DFT results

monoclinic Sc5GeSe5 [No. 12], (100)-oriented surface, t_film = 11.4 Å by HSE03 => electron work function 3.7 eV
hexagonal Pt2Pd7 [No. 189], (10-10)-oriented surface, t_film = 19.7 Å by DFT (r2SCAN) => γ_surf 1.6 J m-2
beta-moly disilicide [No. 180], Be dopant on a Si site, site fraction 1/18 by hybrid DFT (HSE06) => computed max. energy gap near E_F 0.384 eV, computed energy separation between the highest filled and lowest empty states 0.000 eV
hexagonal beryllia (BeO) [No. 176], neutral interstitial H atom, 36-atom supercell by DFT-PBEsol => net spin magnetic moment per cell 1 μB, largest on-site spin moment 0.351 μB